DFT results

- Pr(NH2SO3)3·2H2O (space group No. 2): r2SCAN+rVV10 mean Bader basin volume (Pr) 16.4 Å³, mean Bader basin volume (N) 15.1 Å³, mean Bader basin volume (H) 2.6 Å³, mean Bader basin volume (S) 3.9 Å³, mean Bader basin volume (O) 16.6 Å³
- IrBi3O7 (space group No. 63): r²SCAN mean Bader basin volume (Bi) 17.1 Å³, mean Bader basin volume (Ir) 12.2 Å³, mean Bader basin volume (O) 12.9 Å³
- InAuNb4 (space group No. 65): r²SCAN mean Bader basin volume (Nb) 17.2 Å³, mean Bader basin volume (Au) 22.9 Å³, mean Bader basin volume (In) 18.5 Å³
- GaNi4Nb (space group No. 12): r²SCAN mean Bader basin volume (Nb) 12.4 Å³, mean Bader basin volume (Ni) 12.1 Å³, mean Bader basin volume (Ga) 12.3 Å³
- PdIr3Y2Ge4 (space group No. 115): r²SCAN mean Bader basin volume (Y) 15.3 Å³, mean Bader basin volume (Ir) 23.2 Å³, mean Bader basin volume (Pd) 18.6 Å³, mean Bader basin volume (Ge) 15.0 Å³
- Ba6NiPt2 (space group C2/m): r2SCAN+rVV10 mean Bader basin volume (Ba) 44.6 Å³, mean Bader basin volume (Ni) 37.5 Å³, mean Bader basin volume (Pt) 43.0 Å³
- FeZnP2O7 (space group No. 14): r2SCAN+U mean Bader basin volume (Zn) 9.9 Å³, mean Bader basin volume (Fe) 10.2 Å³, mean Bader basin volume (P) 2.7 Å³, mean Bader basin volume (O) 13.9 Å³
- C17H15N3OS (space group No. 2): r2SCAN+rVV10 mean Bader basin volume (C) 9.7 Å³, mean Bader basin volume (H) 6.3 Å³, mean Bader basin volume (O) 13.2 Å³, mean Bader basin volume (N) 13.1 Å³, mean Bader basin volume (S) 25.6 Å³
- ZrCu2Se3 (space group No. 11): r2SCAN+rVV10 mean Bader basin volume (Cu) 13.3 Å³, mean Bader basin volume (Zr) 13.6 Å³, mean Bader basin volume (Se) 29.9 Å³
- PdSnTe3 (space group C2/m): r2SCAN+rVV10 mean Bader basin volume (Pd) 23.8 Å³, mean Bader basin volume (Sn) 25.5 Å³, mean Bader basin volume (Te) 37.9 Å³
- C8H9BrN2O4 (space group P-1): r2SCAN+rVV10 mean Bader basin volume (C) 8.5 Å³, mean Bader basin volume (H) 5.7 Å³, mean Bader basin volume (O) 16.3 Å³, mean Bader basin volume (N) 10.2 Å³, mean Bader basin volume (Br) 34.3 Å³
- AgFe2La5 (space group No. 140): r²SCAN mean Bader basin volume (La) 28.7 Å³, mean Bader basin volume (Fe) 25.8 Å³, mean Bader basin volume (Ag) 35.1 Å³